DFT results

r²SCAN+rVV10//rev-vdW-DF2 predicts that SiHI2 adsorbed on a silicon-terminated Mo3Si(110) slab precovered with 7.4 bromine atoms per nm² (1.35 nm² cell) (remark: the same calculation in rev-vdW-DF2 missed its lab check on clean surfaces; the layer rearranges into a higher form than its reference, and a lower one may exist; an adsorbed state may be short-lived) has an energy of formation from HI(g), SiH4(g) and H2(g) of -0.92 eV and a shift in adsorption energy vs. the clean surface (positive if weaker) of 2.39 eV.

HISS predicts that an O vacancy near the interface of amorphous HfO2 on single-layer WS2 (4.3 Å into the amorphous HfO2 from interface 2, at a site bonded to 4 Hf, Fermi level at the VBM of monolayer WS2, against O2 molecules) (remark: one site in one model; not checked against measurements) has a formation energy for a defect charge of +1 of 3.21 eV and a formation energy for a defect charge of 0 of 6.01 eV.

HSE06 gives interstitial Si near the interface of SiO2 on Si(001) (model 3) (2.3 Å into the amorphous SiO2 from interface 1, bonded to 2 O + 2 Si at charge +2, bonded to 3 Si at charge -2, Fermi level at the VBM of Si, against Si) (remark: one site in one model; includes a wider rearrangement of the stack; the defect moves or rebonds away from this site; not converged with the cell's size; not checked against measurements) a formation energy for a defect charge of 0 of 0.25 eV.

HSE06 gives O interstitial in an amorphous Ga-Zn mixed oxide (Ga:Zn = 2:1 by moles of metal) (mean over 3 sites with 1 Ga + 3 Zn around the defect's anion, Fermi level at the conduction band minimum, against ½O2) (remark: a learned potential made the glass; not checked against measurements, and a related check on crystals missed) an energy of formation for charge state -2 of -2.16 eV.

r2SCAN gives interstitial O near the interface of SiO2 on the polar faces of 4H-SiC (2.0 Å into the amorphous SiO2 from interface 2, the C face, (000-1), of 4H-SiC against SiO2, bonded to 1 O + 1 Si at charge 0, bonded to 2 Si at charge -2, Fermi level at the VBM of 4H-SiC, against O2 molecules) (remark: one site in one model; not checked against measurements) a formation energy for a defect charge of 0 of 1.30 eV.

r2SCAN predicts that near-interface O interstitial in HfO2/Si(001) (7.1 Å into the amorphous HfO2 from interface 2, the lower (001) face of Si against HfO2, bonded to 2 Hf + 1 O at charge 0, bonded to 3 Hf at charge -2, Fermi level at the VBM of Si, against O2 molecules) (remark: one site in one model; not checked against measurements) has a formation energy for a defect charge of 0 of 1.06 eV.

optB88-vdW//rev-vdW-DF2 predicts that adsorbed CF3C(O)2CHC(CF3)O on Rh(100) (remark: the same calculation in rev-vdW-DF2 missed its lab check) has an E_form using H2O, CH4, HF and H2 gases as references of 8.41 eV.

HISS gives N_O point defect close to the interface of amorphous HfO2 on amorphous InGaZn4O7 (0.7 Å into the amorphous HfO2 from interface 2, at a site bonded to 3 Hf, Fermi level at the VBM of amorphous InGaZn4O7, against N2 molecules and O2 molecules) (remark: one site in one model; the defect moves or rebonds away from this site; not converged with the cell's size; its depth differs with its charge; not checked against measurements) a formation energy for a defect charge of +4 of -5.86 eV.

optB88-vdW//rev-vdW-DF2 predicts that Al(CH3)2 on the Al/Ni-terminated (110) surface of NiAl at an initial CH3 coverage of 5.3 nm⁻² (0.94 nm² cell) (remark: the same calculation in rev-vdW-DF2 missed its lab check on clean surfaces) has a formation energy relative to Al(s), CH4(g) and H2(g) of -0.06 eV and a shift in adsorption energy vs. the clean surface (positive if weaker) of -0.13 eV.

HISS predicts that a Si vacancy near the interface of HfSiO4 on Si(001) (1.8 Å into the Si from interface 1, the upper (001) face of Si against HfSiO4, at a site bonded to 4 Si, Fermi level at the VBM of Si, against Si) (remark: one site in one model; a nearby site is lower; a lower state of another sort isn't counted; the defect moves or rebonds away from this site; its rebonding leaves an atom further out short of a bond; not converged with the cell's size; not checked against measurements) has a formation energy for a defect charge of -1 of 4.34 eV.

optB88-vdW//rev-vdW-DF2 predicts that Me-amd adsorbed on Ru(10-15) precovered with 11.8 O per nm² (1.35 nm² cell, Me-amd: N,N'-dimethylacetamidinate) (remark: the same calculation in rev-vdW-DF2 missed its lab check on clean surfaces; the search may have missed a lower arrangement of the layer) has an energy of formation from CH4(g), NH3(g) and H2(g) of 2.56 eV and a shift in adsorption energy vs. the clean surface (positive if weaker) of 0.75 eV.

rev-vdW-DF2 gives adsorbed HCO on θ-CuAl2(101) with mixed Al/Cu termination (remark: this method missed its lab check; the surface itself rearranges) an energy of formation from CH4(g), H2O(g) and H2(g) of 1.52 eV.

RPBE//rev-vdW-DF2 predicts that cyclo[CH2CH2CHCHCH2CHCHCH](ads) on Pt(111) (remark: the same calculation in rev-vdW-DF2 missed its lab check) has a formation energy w.r.t. CH4(g) + H2(g) of 9.32 eV.

r2SCAN predicts that Ga-on-Al substitution close to the Al2O3/Al0.25Ga0.75N(0001) heterointerface (1.7 Å into the amorphous Al2O3 from interface 1, the Ga face, (0001), of Al0.25Ga0.75N against Al2O3, at a site bonded to 5 O, Fermi level at the VBM of Al0.25Ga0.75N, against α-Ga and fcc Al) (remark: one site in one model; not checked against measurements) has a formation energy for a defect charge of 0 of 2.76 eV.

r²SCAN+rVV10//rev-vdW-DF2 predicts that adsorbed CH3C(C)CH2 on the Al-terminated ZrAl3(110) slab in the D0₂₃ structure (remark: the same calculation in rev-vdW-DF2 missed its lab check) has a formation energy w.r.t. CH4(g) + H2(g) of 4.32 eV.

HISS predicts that amorphous indium zinc oxide (1:2 In:Zn) with one O replaced by F (at an O site originally bonded to Zn at 1.93 Å, Zn at 2.07 Å, Zn at 2.07 Å, Zn at 2.15 Å, Zn at 2.16 Å, Fermi level at the conduction band minimum, against ½F2 and ½O2) (remark: a learned potential made the glass; not checked against measurements; one site in one model) has an energy of formation for charge state +1 of -1.08 eV.